First-principles data

Formula; Theory; Remark; Refractive index; Birefringence; experimental value
chalcopyrite ZnGeP2; RPBE; of the electrons alone, at long wavelengths; 3.48; 0.0592; refractive index 3.09 (chalcopyrite), size of the birefringence 0.039 (single crystal, positive (ne > no))